Simulation summary

AgC12 [No. 191] was studied in rev-vdW-DF2, where its density ρ equals 2.732 g/cc, its mean distance to the closest neighbouring atom equals 1.575 Å, its a equals 4.263 Å, its c-axis length equals 9.730 Å and its average Ag-site bond length (12 nearest neighbors) equals 3.425 Å.
ScLu2AlO6 [R3] was studied in DFT (PBE), where its density ρ equals 7.269 g/cc, its mean distance to the closest neighbouring atom equals 2.018 Å, its a equals 5.359 Å, its c-axis length equals 14.27 Å and its average Lu-site bond length (6 nearest neighbors) equals 2.230 Å.
TaSiC2 [P3m1] was studied in DFT (r2SCAN), where its density ρ equals 7.910 g/cc, its mean distance to the closest neighbouring atom equals 1.968 Å, its a equals 3.209 Å, its c-axis length equals 10.97 Å and its average Ta-site bond length (4 nearest neighbors) equals 2.069 Å.
Within DFT (PBEsol), ZrHfS4 [P-4m2] is found to have a density ρ of 5.539 g/cc, a mean distance to the closest neighbouring atom of 2.526 Å, an a of 4.350 Å, a c-axis length of 6.304 Å and an average S-site bond length (2 nearest neighbors) of 2.526 Å.